[transition-state theory on RPBE with rev-vdW-DF2's prefactor] single Ag adatom on a clean TiN(111) slab terminated by Ti (remark: the same calculation in r2SCAN+rVV10 missed its lab check on barriers; the program warned about an electronic state; the slab's magnetism may be an artefact; only a scale, as the barrier is under 3 kT): jump rate per path along the easiest diffusion direction at 25 °C = 8.9e+10 s⁻¹, jump rate per path along the easiest diffusion direction at 100 °C = 1.5e+11 s⁻¹, jump rate per path along the easiest diffusion direction at 250 °C = 2.6e+11 s⁻¹, jump rate per path along the easiest diffusion direction at 400 °C = 3.6e+11 s⁻¹